Computed values

| Crystal | Space group | Theory | Result |
|---|---|---|---|
| LuAP (LuAlO3) | - | HSE | calculated minimum direct energy gap 7.71 eV |
| V17SiO45 | Cm | r²SCAN+U | K_0 66 GPa |